{"compound": "Rh₃AsTe₃", "space_group": "Cm", "method": "PBE", "formation energy [eV per atom]": -0.4}
{"compound": "Pb3(BO3)2", "space_group": "C2/m", "method": "vdW-DF3-opt2", "formation energy [eV per atom]": -1.9}